Simulation summary

rev-vdW-DF2 run on SnSeS (P-3m1, No. 164) finished: harmonic average of the effective mass of holes over crystal directions = 0.618 mₑ
DFT (PBEsol) run on Cu2ZnSiSSe3 (P1, No. 1) finished: harmonic average of the effective mass of holes over crystal directions = 0.336 mₑ